{"compound": "Pt3Ga", "space_group": "I4/mcm", "method": "r2SCAN", "unscreened plasma energy of free electrons [eV]": 4.05, "sunlight absorbed by an opaque piece [%]": 40, "daylight through a 10 nm film [%]": 12, "mean interband ε2 from 800 to 2500 nm": 40}
{"compound": "LuHCl2", "space_group": "P63/mmc", "method": "r²SCAN+rVV10", "distance to the next valence band [eV]": 0.35}